Calculated properties

At the r2SCAN+rVV10 level, Cmcm NbB(001) on Fddd BaAu2P4(001) (remark: this method failed a lab check: work of separation) shows a work of interfacial separation of 2.96 J m⁻². According to r2SCAN meta-GGA, amorphous Ge7Te55Se38 has a static relative permittivity εr of 24.061. According to HSE06 hybrid DFT, Pr on Li's site in LiSi2N3 (Cmc21) (remark: further charges may be stable; 4f levels left out) has a transition level (-4/-2) above Ev of 6.39 eV and a transition level (-4/-2) below Ec of 0.12 eV. At the PBE0 level, a Si dopant on an Al site next to a N dopant on an O site in rhombohedral LaAlO₃ (R3̄c) (remark: N_O–Si_Al(+5) may not be converged) shows a transition level (+4/+5) above Ev of 0.58 eV.